With r2SCAN meta-GGA, we obtain for the 99Ru Mössbauer spectrum of ScHfFeRu in P4mm an isomer shift against Ru metal (Ru) of -0.06 mm/s and a field gradient's asymmetry (Ru) of 0.00.

With r2SCAN meta-GGA, we obtain for Ga4 La2 Rh3 Zn1 in P-4m2, no. 115 a mean Bader basin volume (La) of 21.6 Å³, a mean Bader basin volume (Rh) of 22.2 Å³, a mean Bader basin volume (Zn) of 16.1 Å³ and a mean Bader basin volume (Ga) of 16.1 Å³.

With r²SCAN+rVV10 shifted to the HSE06 gap, we obtain for C13H15BrO3 in P21 a refractive index at 589 nm (along b) of 1.72, a refractive index at 589 nm (at 9° from a) of 1.72 and a refractive index at 589 nm (nearly perpendicular to the ab plane) of 1.81.

Calculations on Ni3MnSe6 in R3 with r2SCAN meta-GGA (remark: metallic, and in good metals electrons carry most of the heat) yield a bulk over shear modulus of 2.39, a longitudinal sound speed of 4.47 km/s, a transverse sound speed of 2.31 km/s, a mean sound speed of 2.59 km/s, a Debye temperature of 293 K and a minimum lattice thermal conductivity of 0.73 W/(m K).

With r2SCAN meta-GGA, we obtain for B1 Cu2 S3 in Cmc21, no. 36 a colour CIELAB (L*) of 41, a colour CIELAB (a*) of -7, a colour CIELAB (b*) of -7 and a colour CIELAB (C*) of 10.

Calculations on Br6 Ni1 Pu1 Rb1 in P-31c, no. 163 with r²SCAN+U yield an energy above hull of 45 meV/atom and a density of 4.34 g/cm³.

With HSE06 hybrid DFT, we obtain for Bi2 O21 S6 in P-1, no. 2 a calculated least direct gap of 5.99 eV, a calculated band gap with spin-orbit coupling of 4.77 eV and a calculated least direct gap with spin-orbit coupling of 4.77 eV.

With r²SCAN+rVV10, we obtain for C1 Te2 V2 in P-3m1, no. 164 a magnetic moment of 0.00 μB per atom.

Calculations on In2ZrCl5F in I4mm with r²SCAN+SOC yield a r2SCAN gap with the coupling of 2.74 eV.

With r²SCAN+U, we obtain for Ge2 Mn1 O6 Zn1 in C2/c, no. 15 a mean Bader charge (Zn) of 1.35 e, a mean Bader charge (Mn) of 1.58 e, a mean Bader charge (Ge) of 2.49 e and a mean Bader charge (O) of -1.32 e.

Calculations on Cu1 Pu1 Se3 Tl1 in Cmcm, no. 63 with r²SCAN+rVV10 yield an other spins edge below the valence band top of 0.10 eV and an other spins edge above the conduction band bottom of 1.39 eV.

With r2SCAN meta-GGA, we obtain for Li1 N1 Sr2 Te1 in P4/mmm, no. 123 a volume of 23.8 Å³ per atom.